When HfY3Sb4 (No. 13) is calculated with r2SCAN+rVV10, the product of resistivity and electron mean free path along the least favourable axis is 28.6 ×10⁻¹⁶ Ω m². We ran r²SCAN on Y2MgAg2 (P4/mbm) and found that its product of resistivity and electron mean free path along the least favourable axis is 14.8 ×10⁻¹⁶ Ω m². We ran r²SCAN on AuPd2Mg3YGd2 (No. 38) and found that its product of resistivity and electron mean free path along the least favourable axis is 31.0 ×10⁻¹⁶ Ω m². When TiRhPdIn (I-4m2) is calculated with r²SCAN, the product of resistivity and electron mean free path along the least favourable axis is 68.2 ×10⁻¹⁶ Ω m².